diffusion of the pair of substitutional O and a vacancy on N sites along the (10-13) twin boundary in WC-type TaN; r2SCAN meta-GGA (remark: not checked against measurements); energy change on moving the defect from bulk TaN to the boundary (negative if energetically favourable) -4.23 eV